r2SCAN+rVV10 gives LaMnB (P4/nmm) a volume per atom of 19.3 A^3/atom.

DFT (r2SCAN) predicts that Al2WO5 (P-1) has a heat of formation of -2.79 eV per atom.

DFT (r2SCAN) gives Cr3Ge (P4/mmm) an incompressibility of 89 GPa.

DFT (r2SCAN) predicts that ordered Cd0.2Zn0.8Te (I-4) has an incompressibility of 48 GPa.

DFT (r2SCAN) predicts that Ba2Mn2O5 (I41/amd) has a calculated E_g (direct) of 2.09 eV.

DFT (r2SCAN) gives InIrO (P-1) a volume per atom of 14.6 A^3/atom.

r2SCAN+rVV10 gives LaMn2SnBi5 (P4/nmm) a largest atomic magnetic moment of 4.19 μB, a volume magnetization μ_0M of 0.00 T, a magnitude of the spin polarization at the Fermi level of 0.00 % and an energetic preference for ferromagnetism over the lowest-lying alternative ordering of -7 meV per magnetic atom.

DFT (r2SCAN) gives CaIn2Te4 (P4/nbm) a G-modulus of 12 GPa and an E-modulus of 30 GPa.